Relaxed structures from a DFT study of one Ne atom in amorphous ZrSiO4

They can include metastable forms, forms that only their symmetry keeps from distorting, and reference structures, such as a clean host or a free molecule. Many lattices were held, and may come from another functional. Learned potentials proposed many of the starting structures, and made any amorphous part.

A cell of the film with one added Ne (1 Ne, 72 O, 18 Si and 18 Zr atoms), relaxed in r2SCAN+rVV10:
109
Lattice="11.0825 0.2648 -0.0684 0.2659 10.9718 -0.0419 -0.0773 -0.031 11.6373" pbc="T T T"
Zr 0.292 10.79 0.007
O 0.763 8.122 0.375
O 4.618 3.529 0.776
O 9.792 4.055 0.769
O 1.273 5.104 0.848
Si 6.355 6.335 0.976
O 6.327 8.016 1.161
O 2.233 10.045 1.173
O 9.876 10.717 1.298
O 4.299 0.502 1.435
O 0.643 1.575 1.366
O 7.768 5.709 1.362
O 2.937 7.373 1.496
O 7.457 3.086 1.631
Zr 3.206 4.716 1.554
Si 1.762 8.496 1.581
Zr 5.768 2.005 1.653
Si 8.518 4.297 1.734
O 5.161 5.888 2.022
Si 3.42 10.705 2.132
O 2.346 3.184 2.49
Si 8.938 11.074 2.535
O 7.037 0.271 2.556
Si 1.396 1.933 2.801
O 0.974 8.727 2.948
O 3.742 9.347 3.025
O 9.077 4.587 3.249
Zr 4.352 7.382 3.185
O 2.342 0.642 3.284
O 9.237 1.439 3.285
O 5.14 2.63 3.397
O 3.003 5.706 3.466
O 9.825 7.187 3.71
O 8.966 9.838 3.682
O 0.541 4.884 3.752
Si 10.08 5.607 3.991
O 0.422 2.135 4.071
O 6.063 8.179 4.246
Zr 10.781 8.834 4.345
O 5.141 10.895 4.287
Si 1.759 5.599 4.529
Zr 6.985 10.157 4.46
Si 10.178 1.652 4.573
O 1.046 7.012 5.024
O 3.645 7.674 5.094
O 10.858 11.131 5.104
Zr 4.897 1.82 5.154
Zr 3.54 9.828 5.17
O 6.864 1.031 5.486
O 9.979 5.407 5.606
O 9.42 2.425 5.746
O 5.178 5.448 5.67
O 1.672 9.332 5.753
O 3.1 2.837 5.928
O 2.332 5.248 6.006
Zr 5.628 7.264 6.157
O 8.107 7.079 6.438
O 10.116 8.907 6.426
O 7.413 9.467 6.442
O 3.584 0.539 6.457
O 7.642 4.521 6.477
O 4.812 9.176 6.577
Zr 7.686 2.564 6.744
O 5.602 2.946 6.701
Si 8.789 5.583 6.651
Zr 2.03 7.333 6.815
Zr 4.091 4.439 6.986
Si 8.634 8.559 6.988
Si 2.713 1.759 7.142
Zr 0.368 10.509 7.127
O 1.226 1.164 7.314
O 3.729 6.629 7.641
O 0.812 6.345 8.081
O 9.399 5.57 8.152
O 6.028 7.467 8.152
O 1.512 9.015 8.172
O 9.72 0.45 8.265
O 3.3 2.555 8.433
Zr 5.681 9.522 8.375
O 8.542 2.688 8.539
O 8.627 8.635 8.597
O 6.382 0.211 8.913
Si 10.708 6.035 8.91
O 3.86 9.984 8.942
O 4.763 4.663 8.957
Si 9.267 1.536 9.4
Si 2.48 9.35 9.466
Zr 4.648 6.632 9.671
O 0.309 4.757 10.048
O 10.383 7.265 9.987
O 2.809 7.84 10.093
Si 9.363 8.572 10.056
Ne 7.953 4.569 10.304
O 5.588 8.547 10.307
O 1.691 10.415 10.342
Si 6.629 0.703 10.432
O 10.56 1.856 10.409
Zr 4.025 3.273 10.357
O 10.179 9.889 10.368
O 8.181 1.118 10.542
O 5.596 1.868 10.869
O 3.263 5.428 10.963
O 2.26 2.903 11.098
O 5.888 5.996 11.098
Zr 1.428 6.437 11.061
O 8.168 8.284 11.103
Si 6.686 8.852 11.464
O 6.734 10.474 11.511
Zr 0.338 3.246 11.6

A cell of the film with one added Ne (1 Ne, 72 O, 18 Si and 18 Zr atoms), relaxed in r2SCAN+rVV10:
109
Lattice="11.0825 0.2648 -0.0684 0.2659 10.9718 -0.0419 -0.0773 -0.031 11.6373" pbc="T T T"
Zr 0.289 10.779 -0.002
O 0.711 8.36 0.409
O 9.763 4.096 0.706
O 4.719 3.526 0.77
O 1.207 5.12 0.946
Si 6.302 6.256 0.877
Ne 9.869 7.022 1.138
O 6.313 7.931 1.054
O 2.246 10.181 1.168
O 9.843 10.79 1.26
O 4.294 0.592 1.438
O 0.624 1.644 1.393
O 7.674 5.617 1.365
Zr 3.201 4.622 1.5
O 2.814 7.473 1.493
Si 1.733 8.669 1.621
Zr 5.781 2.04 1.741
O 7.526 3.006 1.658
Si 8.518 4.267 1.726
O 5.073 5.892 1.913
Si 3.436 10.79 2.157
Si 8.92 11.103 2.516
O 7.02 0.309 2.559
O 2.375 3.179 2.599
Si 1.371 1.956 2.841
O 0.939 8.918 2.979
O 3.728 9.382 2.984
Zr 4.337 7.407 3.104
O 9.106 4.569 3.229
O 2.321 0.667 3.323
O 9.223 1.43 3.325
O 3.019 5.744 3.387
O 5.158 2.721 3.48
O 8.939 9.834 3.615
O 0.555 4.911 3.746
O 9.774 7.139 3.805
Si 10.091 5.557 4.034
O 6.134 8.208 4.015
O 0.394 2.14 4.115
O 5.1 11.014 4.177
Zr 10.694 8.833 4.295
Zr 6.928 10.201 4.425
Si 1.789 5.666 4.455
Si 10.168 1.619 4.612
O 1.113 7.102 4.912
O 3.783 7.732 5.083
Zr 3.598 9.84 5.135
O 10.864 11.087 5.109
Zr 4.867 1.871 5.223
O 6.785 1.028 5.558
O 10.036 5.292 5.644
O 5.256 5.582 5.702
O 9.399 2.353 5.804
O 2.389 5.314 5.915
O 1.828 9.383 5.92
Zr 5.945 7.368 5.965
O 7.659 9.364 6.207
O 3.096 2.878 6.275
O 5.209 9.359 6.283
O 8.225 6.995 6.449
O 10.282 8.819 6.383
O 3.617 0.529 6.458
O 7.682 4.483 6.494
O 5.606 3.022 6.738
Si 8.871 5.485 6.719
Zr 7.665 2.539 6.805
Zr 1.952 7.349 6.807
Si 8.791 8.492 6.913
Zr 4.114 4.598 6.963
Zr 0.36 10.499 7.147
Si 2.771 1.64 7.333
O 1.255 1.101 7.406
O 3.514 6.577 7.815
O 0.648 6.3 7.875
O 5.921 7.509 7.982
O 9.689 0.494 8.246
O 9.402 5.478 8.254
O 1.242 8.917 8.269
Zr 5.552 9.5 8.287
O 8.744 8.611 8.505
O 8.471 2.709 8.624
O 3.666 9.77 8.653
O 3.377 2.043 8.773
Si 10.745 6.03 8.923
O 6.614 11.055 8.913
O 4.558 4.57 9.003
Si 9.249 1.542 9.421
Si 2.327 9.307 9.434
Zr 4.474 6.6 9.723
O 10.453 7.286 9.994
Si 9.392 8.574 9.996
O 0.429 4.818 10.063
O 2.692 7.869 10.158
O 5.502 8.51 10.235
O 10.163 9.909 10.343
O 1.708 10.484 10.301
O 10.553 1.883 10.411
Zr 4.077 3.089 10.374
Si 6.643 0.6 10.462
O 8.187 1.035 10.546
O 5.643 1.784 10.91
O 8.134 8.231 10.95
O 5.91 5.919 10.977
O 3.227 5.598 11.109
O 2.337 3.064 11.331
Zr 1.381 6.536 11.259
Si 6.654 8.766 11.364
O 6.727 10.372 11.523
Zr 0.329 3.281 11.604

A cell of the film with one added Ne (1 Ne, 72 O, 18 Si and 18 Zr atoms), relaxed in r2SCAN+rVV10:
109
Lattice="11.0825 0.2648 -0.0684 0.2659 10.9718 -0.0419 -0.0773 -0.031 11.6373" pbc="T T T"
Zr 11.342 11.062 -0.067
O 0.639 8.282 0.493
O 9.736 4.091 0.57
O 4.721 3.53 0.774
O 1.194 5.089 0.949
Si 6.331 6.277 0.883
O 6.318 7.951 1.078
O 2.23 10.148 1.151
O 7.73 5.665 1.342
O 9.834 10.786 1.277
O 4.28 0.602 1.417
O 0.618 1.652 1.384
Zr 3.21 4.627 1.511
O 2.796 7.461 1.531
O 7.516 3.041 1.628
Si 8.545 4.279 1.647
Si 1.706 8.65 1.647
Zr 5.786 2.039 1.743
O 5.098 5.901 1.91
Si 3.426 10.78 2.124
Si 8.915 11.105 2.532
O 7.017 0.319 2.57
O 2.396 3.163 2.587
Si 1.377 1.953 2.831
O 0.981 8.97 3.032
O 3.764 9.391 2.963
O 9.232 4.525 3.115
Zr 4.357 7.419 3.099
O 2.315 0.65 3.3
O 9.22 1.435 3.333
O 3.069 5.732 3.415
O 5.165 2.716 3.481
O 8.931 9.834 3.63
O 9.839 7.116 3.657
O 0.625 4.892 3.757
Ne 6.788 5.028 3.885
Si 10.147 5.542 3.954
O 6.147 8.214 4.044
O 0.404 2.137 4.108
O 5.106 11.022 4.192
Zr 10.684 8.807 4.269
Zr 6.926 10.209 4.444
Si 1.831 5.674 4.477
Si 10.178 1.623 4.612
O 1.123 7.103 4.916
O 3.784 7.741 5.072
Zr 3.589 9.848 5.118
O 10.874 11.092 5.105
Zr 4.864 1.881 5.231
O 6.789 1.039 5.567
O 10.012 5.324 5.567
O 9.411 2.359 5.805
O 5.235 5.604 5.816
O 2.403 5.334 5.95
O 1.842 9.392 5.947
Zr 5.923 7.395 6.004
O 3.088 2.885 6.247
O 7.636 9.379 6.241
O 10.263 8.822 6.348
O 5.17 9.366 6.31
O 8.214 7.005 6.43
O 3.603 0.538 6.451
O 7.69 4.481 6.471
Si 8.874 5.495 6.674
Zr 7.671 2.543 6.804
O 5.603 3.023 6.756
Zr 1.959 7.365 6.821
Si 8.782 8.497 6.914
Zr 4.099 4.585 7.021
Zr 0.357 10.502 7.137
Si 2.755 1.655 7.314
O 1.242 1.115 7.406
O 0.637 6.325 7.865
O 3.506 6.601 7.861
O 5.935 7.547 8.019
O 9.68 0.482 8.242
O 9.421 5.47 8.204
O 1.218 8.922 8.281
Zr 5.524 9.519 8.313
O 8.774 8.589 8.505
O 8.474 2.71 8.624
O 3.377 2.089 8.74
O 3.638 9.784 8.687
Si 10.746 6.025 8.908
O 6.624 11.053 8.927
O 4.566 4.589 9.048
Si 9.253 1.539 9.411
Si 2.297 9.309 9.454
Zr 4.458 6.619 9.764
O 0.451 4.81 10.033
O 10.438 7.253 10.012
Si 9.39 8.552 10.009
O 2.652 7.879 10.195
O 5.474 8.538 10.273
O 1.676 10.487 10.318
O 10.564 1.871 10.393
Zr 4.091 3.081 10.38
O 10.164 9.883 10.363
Si 6.66 0.602 10.472
O 8.206 1.035 10.551
O 5.658 1.785 10.914
O 5.924 5.947 10.986
O 8.121 8.221 10.951
O 3.223 5.615 11.146
O 2.348 3.055 11.311
Zr 1.353 6.523 11.278
Si 6.651 8.778 11.38
O 6.748 10.382 11.541
Zr 0.343 3.274 11.571

A cell of the film with one added Ne (1 Ne, 72 O, 18 Si and 18 Zr atoms), relaxed in r2SCAN+rVV10:
109
Lattice="11.0825 0.2648 -0.0684 0.2659 10.9718 -0.0419 -0.0773 -0.031 11.6373" pbc="T T T"
Zr 0.272 10.803 0.018
O 0.728 8.175 0.394
O 9.755 4.08 0.739
O 4.633 3.517 0.791
O 1.245 5.115 0.888
Si 6.337 6.317 0.962
O 6.304 7.998 1.157
O 2.211 10.081 1.187
O 9.862 10.725 1.31
O 0.617 1.604 1.387
O 7.74 5.705 1.395
O 4.288 0.509 1.456
O 2.891 7.404 1.495
O 7.458 3.074 1.646
Zr 3.193 4.685 1.551
Si 1.73 8.538 1.6
Zr 5.768 1.998 1.675
Si 8.503 4.297 1.74
O 5.122 5.887 1.994
Si 3.404 10.721 2.151
O 2.343 3.179 2.535
O 7.027 0.263 2.572
Si 8.929 11.069 2.554
Si 1.373 1.939 2.826
O 0.95 8.766 2.971
O 3.72 9.352 3.031
Zr 4.331 7.385 3.169
O 2.323 0.648 3.308
O 9.22 1.432 3.313
O 9.079 4.575 3.25
O 5.141 2.62 3.422
O 2.984 5.711 3.449
O 9.815 7.179 3.722
O 8.955 9.83 3.696
O 0.525 4.87 3.778
Si 10.065 5.599 4.011
O 0.401 2.131 4.1
O 6.044 8.178 4.249
O 5.128 10.883 4.302
Zr 10.765 8.824 4.368
Si 1.754 5.596 4.526
Zr 6.969 10.15 4.467
Si 10.157 1.648 4.603
O 1.038 7.005 5.025
O 3.631 7.66 5.08
O 10.837 11.131 5.138
Zr 4.899 1.809 5.18
Zr 3.514 9.816 5.181
O 6.855 1.019 5.512
O 9.944 5.409 5.626
O 5.173 5.434 5.696
O 9.398 2.427 5.774
O 1.646 9.319 5.76
O 3.091 2.806 6.002
O 2.341 5.24 5.995
Zr 5.611 7.261 6.162
O 10.068 8.913 6.44
O 3.627 0.509 6.483
O 7.63 4.51 6.521
O 8.075 7.072 6.456
O 7.353 9.445 6.463
O 4.74 9.13 6.611
O 5.597 2.937 6.732
Si 8.768 5.583 6.688
Zr 7.677 2.556 6.794
Zr 2.027 7.324 6.818
Zr 4.081 4.431 7.001
Si 8.591 8.554 7.006
Si 2.743 1.697 7.2
Zr 0.333 10.485 7.157
O 1.269 1.067 7.354
Ne 0.359 3.541 7.438
O 3.708 6.598 7.665
O 0.763 6.358 8.031
O 9.371 5.598 8.196
O 6.001 7.461 8.161
O 1.507 9.006 8.181
O 9.684 0.508 8.261
Zr 5.655 9.516 8.386
O 3.311 2.463 8.512
O 8.511 2.747 8.605
O 8.6 8.64 8.614
O 6.385 0.193 8.928
Si 10.703 6.067 8.923
O 4.72 4.641 8.984
O 3.847 10.007 8.974
Si 9.246 1.571 9.426
Si 2.467 9.356 9.477
Zr 4.63 6.619 9.688
O 10.398 7.305 9.993
O 0.33 4.805 10.064
O 2.795 7.846 10.105
Si 9.352 8.591 10.067
O 5.579 8.537 10.314
O 1.663 10.417 10.349
Si 6.625 0.687 10.448
O 10.552 1.88 10.42
Zr 4.029 3.241 10.379
O 10.151 9.922 10.362
O 8.172 1.12 10.566
O 5.587 1.847 10.885
O 3.26 5.459 11.014
O 5.925 5.965 11.072
Zr 1.425 6.467 11.125
O 8.166 8.282 11.12
O 2.262 2.952 11.174
Si 6.678 8.84 11.471
O 6.728 10.461 11.527
Zr 0.317 3.275 11.608

A cell of the film with one added Ne (1 Ne, 72 O, 18 Si and 18 Zr atoms), relaxed in r2SCAN+rVV10:
109
Lattice="11.0825 0.2648 -0.0684 0.2659 10.9718 -0.0419 -0.0773 -0.031 11.6373" pbc="T T T"
Zr 0.304 10.779 0
O 0.778 8.139 0.365
O 4.649 3.519 0.76
O 9.81 4.052 0.761
O 1.281 5.106 0.844
Si 6.372 6.323 0.964
O 6.345 8.004 1.151
O 2.257 10.05 1.157
O 9.889 10.709 1.291
O 4.325 0.498 1.43
O 0.657 1.57 1.355
O 7.782 5.698 1.355
Zr 3.221 4.696 1.528
O 2.948 7.374 1.479
Zr 5.79 2 1.648
O 7.481 3.075 1.625
Si 1.78 8.504 1.571
Si 8.537 4.289 1.729
O 5.174 5.878 2.005
Si 3.442 10.702 2.122
O 7.053 0.263 2.55
O 2.366 3.174 2.482
Si 8.954 11.066 2.529
Si 1.412 1.924 2.789
O 0.994 8.736 2.938
O 3.761 9.34 3.01
O 9.094 4.581 3.242
Zr 4.365 7.371 3.167
O 2.362 0.636 3.274
O 9.253 1.432 3.277
O 5.159 2.62 3.393
O 3.018 5.697 3.442
O 0.557 4.872 3.74
O 9.847 7.181 3.696
O 8.983 9.83 3.675
Si 10.099 5.601 3.982
O 0.44 2.125 4.06
O 6.073 8.172 4.24
Zr 10.802 8.828 4.336
O 5.158 10.882 4.283
Si 1.779 5.589 4.51
Zr 7.002 10.145 4.45
Si 10.196 1.644 4.564
O 1.065 7.001 5.007
Zr 4.914 1.809 5.15
O 3.659 7.659 5.076
O 10.874 11.124 5.095
Zr 3.55 9.815 5.156
O 6.882 1.02 5.478
O 9.997 5.404 5.597
O 9.441 2.42 5.737
O 5.199 5.436 5.668
O 1.679 9.319 5.728
O 3.118 2.824 5.936
O 2.356 5.238 5.985
Zr 5.634 7.257 6.152
O 3.6 0.523 6.444
O 8.118 7.068 6.429
O 10.12 8.904 6.411
O 7.411 9.451 6.436
O 7.664 4.511 6.47
Si 8.808 5.576 6.643
O 4.793 9.153 6.586
Zr 7.707 2.555 6.735
O 5.62 2.935 6.697
Zr 2.053 7.322 6.797
Zr 4.108 4.429 6.977
Si 8.641 8.55 6.977
Si 2.732 1.736 7.14
Zr 0.382 10.496 7.117
O 1.242 1.148 7.304
O 3.748 6.609 7.63
O 9.422 5.566 8.143
O 0.83 6.343 8.057
O 6.039 7.462 8.147
O 1.554 9.016 8.147
O 9.738 0.444 8.256
O 3.319 2.51 8.443
Zr 5.687 9.516 8.371
O 8.562 2.683 8.53
O 8.646 8.622 8.585
O 6.42 0.189 8.904
Si 10.734 6.033 8.896
O 4.766 4.643 8.956
O 3.881 10.021 8.958
Si 9.287 1.532 9.39
Si 2.504 9.355 9.454
Zr 4.659 6.618 9.666
O 0.336 4.756 10.035
O 10.414 7.265 9.974
Si 9.379 8.562 10.044
O 2.83 7.842 10.077
Zr 4.047 3.238 10.343
Ne 7.984 4.575 10.29
O 5.599 8.539 10.3
O 1.691 10.407 10.326
Si 6.658 0.685 10.424
O 10.582 1.855 10.396
O 10.181 9.886 10.361
O 8.204 1.119 10.537
O 5.615 1.845 10.855
O 3.278 5.434 10.962
O 2.286 2.915 11.12
O 5.911 5.987 11.083
Zr 1.447 6.442 11.066
O 8.184 8.258 11.088
Si 6.706 8.835 11.453
O 6.768 10.456 11.502
Zr 0.35 3.244 11.587

A cell of the film with one added Ne (1 Ne, 72 O, 18 Si and 18 Zr atoms), relaxed in r2SCAN+rVV10:
109
Lattice="11.027 0.1144 0.3811 0.112 11.259 0.0168 0.3667 0.0094 11.611" pbc="T T T"
Zr 6.851 9.536 0.313
Zr 1.809 8.163 0.523
O 3.093 1.886 0.814
Si 8.859 4.542 0.769
Zr 9.826 7.771 0.806
O 6.305 1.725 0.926
Zr 10.134 1.746 1.031
O 2.21 4.192 0.994
O 3.674 7.163 1.073
O 4.958 9.993 1.118
O 7.434 4.878 1.444
Zr 3.41 11.057 1.426
O 0.633 6.531 1.471
O 7.921 8.367 1.562
O 0.122 0.279 1.821
O 10.064 3.918 1.762
O 11.104 9.064 1.967
O 7.192 10.707 2.086
Si 7.031 1.055 2.178
O 2.667 9.382 2.214
Zr 0.595 4.822 2.374
O 8.572 1.56 2.491
O 5.14 4.307 2.475
Zr 3.47 3.269 2.588
Si 6.418 5.31 2.634
O 5.902 6.85 2.683
Zr 4.329 8.179 2.807
O 4.058 1.127 2.916
Si 10.965 10.262 3.034
O 1.356 2.837 3.066
O 2.499 5.042 3.429
O 9.385 10.223 3.481
O 8.939 7.301 3.614
Zr 7.644 8.942 3.618
O 6.492 1.415 3.721
O 5.479 9.407 3.853
O 7.369 5.106 3.976
O 0.735 9.96 4.07
Si 4.932 1.387 4.269
O 10.127 5.057 4.314
O 3.288 7.44 4.277
Si 8.704 5.937 4.426
Zr 8.719 0.711 4.533
Si 0.905 2.18 4.511
O 10.484 1.608 4.673
O 4.419 2.882 4.655
Si 2.773 5.988 4.733
O 2.146 1.226 4.927
O 7.45 10.486 5.194
O 1.274 6.148 5.4
O 6.962 8.001 5.365
O 4.707 0.39 5.49
O 0.78 3.344 5.64
O 3.853 5.332 5.715
Zr 5.677 9.634 5.955
Si 11.294 10.035 6.023
O 8.693 6.06 6.062
O 9.795 10.637 6.072
O 0.279 8.416 6.219
O 8.164 1.472 6.288
Zr 10.438 4.824 6.518
Zr 2.789 0.358 6.586
Zr 4.657 3.813 6.645
O 1.132 10.855 6.615
O 3.707 9.788 6.686
Si 0.978 7.075 6.773
O 6.572 3.39 6.86
Zr 7.381 7.274 7.284
Si 7.917 2.662 7.367
O 9.176 3.651 7.45
O 5.485 8.098 7.44
O 3.565 2.236 7.538
O 2.377 7.212 7.5
Zr 8.442 10.871 7.588
O 6.323 10.908 7.708
O 10.929 6.204 7.853
O 8.217 8.903 7.852
O 4.755 4.676 8.411
Zr 3.635 8.467 8.395
O 7.878 1.672 8.676
O 6.989 5.999 8.78
O 1.991 9.544 8.906
O 9.823 10.904 8.973
O 2.485 0.747 9.184
Si 3.616 1.933 9.15
Si 5.768 11.032 9.244
O 5.076 1.313 9.529
Si 5.931 5.006 9.49
O 4.62 9.988 9.464
Ne 1.346 5.231 9.824
O 6.646 3.67 10.047
Si 1.97 10.681 9.996
O 3.23 3.143 10.124
O 7.014 11.002 10.315
O 3.572 7.663 10.359
Si 9.976 10.754 10.54
O 0.476 11.037 10.554
Zr 7.483 2.052 10.68
O 5.229 5.628 10.821
O 0.73 7.984 10.866
Si 4.84 7.12 11.242
O 6.178 8.025 11.199
O 9.336 9.396 11.159
O 1.054 2.376 11.35
O 9.155 0.724 11.387
O 2.702 10.315 11.411
O 9.06 3.201 11.469
Si 2.528 2.941 11.577
O 9.756 5.941 11.783

A cell of the film with one added Ne (1 Ne, 72 O, 18 Si and 18 Zr atoms), relaxed in r2SCAN+rVV10:
109
Lattice="11.027 0.1144 0.3811 0.112 11.259 0.0168 0.3667 0.0094 11.611" pbc="T T T"
Zr 6.855 9.54 0.313
Zr 1.812 8.163 0.525
O 3.106 1.893 0.81
Si 8.863 4.542 0.77
Zr 9.829 7.77 0.804
O 6.308 1.729 0.928
Zr 10.135 1.743 1.038
O 2.214 4.198 0.994
O 3.677 7.165 1.073
O 4.96 9.993 1.12
O 7.439 4.883 1.446
Zr 3.413 11.06 1.425
O 0.636 6.533 1.475
O 7.926 8.37 1.56
O 0.123 0.277 1.827
O 10.065 3.918 1.767
O 11.105 9.065 1.965
O 7.193 10.709 2.087
Si 7.032 1.057 2.18
O 2.668 9.386 2.215
Zr 0.597 4.823 2.376
O 8.572 1.561 2.495
O 5.144 4.313 2.477
Zr 3.475 3.273 2.589
Si 6.422 5.315 2.636
O 5.907 6.856 2.684
Zr 4.331 8.183 2.808
O 4.059 1.129 2.916
Si 10.966 10.259 3.036
O 1.36 2.834 3.061
O 2.499 5.042 3.432
O 9.386 10.222 3.483
O 8.941 7.306 3.614
Zr 7.644 8.944 3.619
O 6.491 1.416 3.722
O 5.479 9.41 3.856
O 7.372 5.111 3.978
O 0.733 9.952 4.073
Si 4.932 1.389 4.27
O 10.13 5.061 4.315
O 3.287 7.442 4.274
Si 8.709 5.942 4.428
Zr 8.721 0.71 4.535
Si 0.907 2.181 4.506
O 10.485 1.608 4.672
O 4.417 2.885 4.654
Si 2.772 5.991 4.734
O 2.145 1.225 4.926
O 7.451 10.486 5.195
O 1.274 6.152 5.402
O 6.962 8.002 5.366
O 4.707 0.394 5.492
O 0.782 3.348 5.631
O 3.853 5.336 5.715
Zr 5.678 9.636 5.957
Si 11.293 10.031 6.027
O 8.701 6.07 6.063
O 9.795 10.638 6.075
O 8.16 1.47 6.287
Zr 10.442 4.824 6.519
Zr 2.788 0.36 6.586
Zr 4.651 3.816 6.645
O 11.303 8.529 6.61
O 1.133 10.854 6.615
O 3.708 9.79 6.687
Si 0.98 7.074 6.779
O 6.563 3.385 6.856
Zr 7.383 7.277 7.285
Si 7.911 2.663 7.362
O 9.164 3.657 7.433
O 5.487 8.102 7.442
O 3.557 2.24 7.537
O 2.381 7.214 7.502
Zr 8.441 10.874 7.59
O 6.322 10.914 7.71
O 10.938 6.196 7.862
O 8.217 8.906 7.856
O 4.756 4.675 8.412
Zr 3.637 8.47 8.397
O 7.879 1.678 8.676
Ne 0.52 3.2 8.672
O 6.99 5.999 8.778
O 1.992 9.547 8.908
O 9.824 10.913 8.973
Si 3.61 1.941 9.149
O 2.482 0.751 9.185
Si 5.765 11.04 9.245
O 5.07 1.322 9.528
Si 5.932 5.007 9.49
O 4.619 9.995 9.465
O 6.648 3.673 10.05
Si 1.971 10.683 9.998
O 3.216 3.153 10.12
O 7.011 11.011 10.317
O 3.576 7.668 10.361
Si 9.977 10.757 10.54
O 0.477 11.039 10.556
Zr 7.487 2.055 10.681
O 5.232 5.631 10.821
O 0.735 7.979 10.866
Si 4.844 7.124 11.243
O 6.181 8.028 11.199
O 9.339 9.396 11.155
O 9.156 0.724 11.391
O 1.06 2.372 11.368
O 2.703 10.318 11.413
O 9.064 3.202 11.469
Si 2.532 2.944 11.582
O 9.765 5.938 11.782

A cell of the film with one added Ne (1 Ne, 72 O, 18 Si and 18 Zr atoms), relaxed in r2SCAN+rVV10:
109
Lattice="11.027 0.1144 0.3811 0.112 11.259 0.0168 0.3667 0.0094 11.611" pbc="T T T"
Zr 6.845 9.543 0.305
Zr 1.809 8.162 0.52
O 3.097 1.889 0.799
Si 8.863 4.521 0.838
O 6.305 1.73 0.923
Zr 9.821 7.783 0.862
Zr 10.141 1.737 1.042
O 2.211 4.195 0.986
O 3.679 7.168 1.068
O 4.955 9.989 1.115
Zr 3.407 11.059 1.422
O 7.427 4.846 1.486
O 0.667 6.548 1.505
O 7.899 8.373 1.562
O 0.138 0.284 1.841
O 10.076 3.883 1.804
O 11.114 9.076 1.976
O 7.189 10.711 2.082
Si 7.03 1.059 2.176
O 2.666 9.389 2.216
Zr 0.609 4.827 2.376
O 8.571 1.555 2.495
O 5.136 4.314 2.503
Zr 3.471 3.267 2.58
Si 6.414 5.314 2.664
O 5.903 6.855 2.688
Zr 4.331 8.187 2.798
O 4.06 1.13 2.908
Si 10.975 10.267 3.049
O 1.364 2.829 3.053
O 2.506 5.036 3.427
O 9.39 10.225 3.482
O 8.949 7.314 3.592
Zr 7.635 8.951 3.614
O 6.489 1.42 3.717
O 5.474 9.416 3.85
O 7.369 5.131 4.006
O 0.735 9.961 4.088
Si 4.93 1.388 4.264
O 10.133 5.077 4.304
O 3.299 7.442 4.269
Si 8.715 5.962 4.428
Zr 8.717 0.709 4.533
Si 0.909 2.179 4.499
O 10.473 1.628 4.688
O 4.407 2.877 4.656
Si 2.784 5.991 4.723
O 2.136 1.203 4.907
O 7.448 10.478 5.179
O 1.282 6.166 5.378
O 6.958 7.999 5.355
O 4.707 0.392 5.486
O 0.823 3.358 5.616
O 3.861 5.337 5.71
Zr 5.672 9.641 5.949
Si 11.291 10.039 6.04
O 8.727 6.099 6.062
O 9.791 10.643 6.082
O 8.104 1.436 6.28
Zr 10.47 4.831 6.483
Zr 2.783 0.364 6.577
Zr 4.649 3.811 6.64
O 11.306 8.534 6.614
O 1.125 10.862 6.632
O 3.703 9.799 6.689
Si 0.997 7.079 6.763
O 6.565 3.399 6.857
Si 7.911 2.655 7.335
O 9.192 3.613 7.319
Zr 7.376 7.279 7.271
O 5.482 8.114 7.429
O 3.549 2.234 7.527
O 2.401 7.221 7.478
Zr 8.44 10.871 7.598
O 6.321 10.918 7.707
O 10.971 6.187 7.842
O 8.211 8.903 7.856
O 4.733 4.646 8.419
Zr 3.638 8.477 8.395
O 7.904 1.702 8.673
O 6.943 6.004 8.752
O 1.985 9.537 8.916
O 9.82 10.899 8.983
Si 3.603 1.941 9.141
O 2.478 0.747 9.183
Si 5.763 11.048 9.241
O 5.067 1.329 9.518
Si 5.912 5 9.485
Ne 9.365 5 9.542
O 4.62 10 9.467
Si 1.968 10.683 9.997
O 3.206 3.153 10.11
O 6.656 3.682 10.051
O 7.013 11.021 10.309
O 3.573 7.667 10.355
Si 9.975 10.752 10.55
O 0.475 11.036 10.564
Zr 7.495 2.063 10.683
O 5.22 5.627 10.819
O 0.714 7.957 10.888
Si 4.841 7.123 11.236
O 6.18 8.026 11.186
O 9.336 9.399 11.179
O 9.156 0.727 11.392
O 1.049 2.379 11.351
O 2.702 10.318 11.411
O 9.062 3.195 11.515
Si 2.523 2.943 11.572
O 9.772 5.937 11.909
